Computed values

| Formula | Case | Method | Remark | Result |
|---|---|---|---|---|
| the aqueous cleavage of the Si-O bond of Si(OSi(OH)3)2(OH)-OSi(OH)3 (a cluster model of SiO2) by H3PO4 | 3 further explicit waters, etchant at 1 mol/L, associative path | r²SCAN-D4/SMD//B3LYP-D4 | this method missed its lab check; the change with temperature is unreliable | log10 of the Eyring rate per bond in s⁻¹ (80 °C, 1 mol/L of etchant) 2.0; log10 of the Eyring rate per bond in s⁻¹ (160 °C, 1 mol/L of etchant) 1.5 |
| aqueous cleavage of the Si-O bond of Si(NH2)(OH)2-OSiH3 (a cluster model of silicon oxynitride) by HO2⁻ (keeping its O-O bond) | 3 further explicit waters, etchant at 1 mol/L, associative path | PBE0-D3(BJ)/SMD//B3LYP-D4 | this method missed its lab check; the change with temperature is unreliable | log10 of the Eyring rate per bond in s⁻¹ (80 °C, 1 mol/L of etchant) 5.0 |
| oxidation by H2O2 in the presence of F⁻ in water of the Si-C bond of Si(OH)F2-CH2SiH3, a molecular model of SiC or SiCO | 3 further explicit waters, etchant at 1 mol/L, its parts already together, multistep oxidation | PBE0-D3(BJ)/SMD//B3LYP-D4 | this method missed its lab check; the change with temperature is unreliable | log10 of the Eyring rate per bond in s⁻¹ (80 °C, 1 mol/L of preassociated etchant) -6.1 |
| the aqueous cleavage of the Si-N bond of Si(NH2)(OH)2-NHSiH3 (a cluster model of silicon nitride) by HF with H3PO4 | 3 further explicit waters, etchant at 1 mol/L, its parts already together, associative path | r²SCAN-D4/SMD//B3LYP-D4 | this method missed its lab check; the change with temperature is unreliable; probably overstates the barrier, as another protonated group would leave first; ωB97M-V's Si-N barriers are far below those from measured etch rates | log10 of the Eyring rate per bond in s⁻¹ (80 °C, 1 mol/L of preassociated etchant) 5.0; log10 of the Eyring rate per bond in s⁻¹ (160 °C, 1 mol/L of preassociated etchant) 6.7 |
| cleavage of the Sc–O bond by aqueous F⁻ in the Sc(OH)2(H2O)-OSc(OH)2(H2O) cluster model of Sc2O3 | 3 further explicit waters, etchant at 1 mol/L, a path on which the metal first binds the new group | ωB97M-V/C-PCM//B3LYP-D4 | this method missed its lab check; the change with temperature is unreliable; the metal has fewer neighbors than in many solids, so may react far more easily than its film; the metal may hold too few waters; ωB97M-V's barriers on metals are below measured ones; forms with a further bridge, which can be much lower, were left out | log10 of the Eyring rate per bond in s⁻¹ (80 °C, 1 mol/L of etchant) 8.2 |
| aqueous oxidation of the Ge-Si bond of GeH2-Si on an edge of a ten-atom cage cut from silicon and capped with H, as on a (100) face, with Si elsewhere (a cluster model of SiGe) by peracetic acid | 3 further explicit waters, etchant at 1 mol/L, multistep oxidation | PBE0-D3(BJ)/SMD//B3LYP-D4 | this method missed its lab check; the change with temperature is unreliable; ωB97M-V's barriers for Ge and SiGe are far above those from measured etch rates | log10 of the Eyring rate per bond in s⁻¹ (80 °C, 1 mol/L of etchant) -4.1 |
| aqueous-phase scission of the silicon–oxygen bond in SiF3-OSi(OH)3 (a molecular model for SiO2) by HF | 1 further explicit water, etchant at 1 mol/L, associative path | ωB97M-V/C-PCM//B3LYP-D4 | this method missed its lab check; the change with temperature is unreliable; rough, as its top isn't a saddle | log10 of the Eyring rate per bond in s⁻¹ (80 °C, 1 mol/L of etchant) 5.5 |
| reaction of H3PO4 with the gallium silicate model compound Ga(OH)2(H2O)-OSi(OH)3 to break the Ga–O bond under aqueous conditions | 3 further explicit waters, etchant at 1 mol/L, a path on which the metal first binds the new group | LC-ωPBE-D3(BJ)/SMD//B3LYP-D4 | this method missed its lab check; the change with temperature is unreliable; the metal has fewer neighbors than in many solids, so may react far more easily than its film; the metal may hold too few waters; ωB97M-V's barriers on metals are below measured ones; forms with a further bridge, which can be much lower, were left out | log10 of the Eyring rate per bond in s⁻¹ (80 °C, 1 mol/L of etchant) 9.0; log10 of the Eyring rate per bond in s⁻¹ (160 °C, 1 mol/L of etchant) 8.7 |